| Crystal | Symmetry | Case | Method | Remark | Mean electron effective mass [electron masses] |
|---|---|---|---|---|---|
| GaIn2O6Y | R3 | - | PBE | - | 0.26 |
| Al2As2GaSb | I-4m2 | under 4 GPa | PBE | doubtful | 0.18 |
| BaO6SrZr2 | Amm2 | - | PBEsol | - | 0.51 |
| GeN8Si5 | Pm | -4.5% biaxial (001) strain at constant perpendicular cell length | PBE | - | 0.77 |
| chalcopyrite magnesium silicon arsenide | - | - | PBEsol | - | 0.35 |
| HfSnO4 | Pmma | -4.5% biaxial strain in the (100) plane, other dimensions held | PBEsol | - | 0.76 |
| AlGa2LuS6 | R3 | - | LDA | - | 0.19 |
| Ge3S4Se2 | P-1 | - | GLLB-SC | - | 0.35 |
| O4Se2Sn3 | C2 | - | LDA | - | 0.25 |
| Hf2TiGeO8 | P2 | -1.5% uniaxial strain along [001] | PBEsol | doubtful | 1.11 |
| BrLuS | Pmmn | - | PBE | - | 0.60 |
| F3N3Y4 | C2 | - | PBEsol | - | 0.57 |
| C8Si7Sn | P3m1 | - | r²SCAN | - | 0.38 |
| In2GaAlS6 | Cm | - | PBEsol | - | 0.44 |
| 2H-WSe2 | P63/mmc | -3% biaxial strain in the (0001) plane, other dimensions held | rVV10 | - | 0.41 |
| Al4Cu3LiO8 | C2 | -1.5% equibiaxial strain in (010) | PBE | - | 0.65 |
| ZrSi2O6 | C222 | -4.5% biaxial strain in the (100) plane | PBEsol | - | 0.63 |
| SnPt3S8 | - | sheet | PBEsol | - | 0.44 |
| NaZnF3 | Pnma | +3% biaxial strain in the (001) plane, other dimensions held | PBEsol | - | 0.48 |
| Ca3O4Zn | P-6m2 | - | r²SCAN | - | 0.41 |
| wurtzite boron nitride | - | under uniaxial strain of +2.4% in the [1-100] direction, other dimensions fixed | PBE | - | 0.42 |
| PtS4Zr | C2/m | under uniaxial strain of +1.6% in the [001] direction, other dimensions fixed | optB88-vdW | - | 0.40 |
| F3Li2Na | P2/m | +1% biaxial (010) strain at constant perpendicular cell length | PBE | - | 0.72 |
| InPO4 (indium phosphate) | Cmmm | - | mBJ | - | 0.33 |
| CdLa2P2Te | P-6m2 | - | LDA (VWN) | - | 0.63 |
| GeHf2O8Zr | R3m | - | PBE | - | 1.98 |
| Al2LaLuO6 | P4/mmm | - | PBEsol | - | 0.49 |
| Ge3Si7 | Imm2 | +1.5% equibiaxial strain in (001) | GFN1-xTB (tight binding) | - | 0.40 |
| sinoite (disilicon dinitride oxide) | - | uniaxial strain ε = -2.4% along [100] | PBE | - | 0.47 |
| Ge2CO6 | C2 | - | PBEsol | - | 0.52 |
| AlGa4N5 | I-4m2 | +1.5% biaxial (100) strain at constant perpendicular cell length | PBEsol | - | 0.17 |
| GePbS2 | Pmc21 | uniaxial strain ε = -0.5% along [100] | optB88-vdW | - | 0.61 |